Simulation summary

r2SCAN meta-GGA run on PbHg₂SeTe₂ in #8 finished: mean Hg–neighbor distance (4 nearest neighbors) = 2.874 angstrom
DFT (PBEsol) run on HgZn₂O₃ in #8 finished: mean Hg–neighbor distance (4 nearest neighbors) = 2.231 angstrom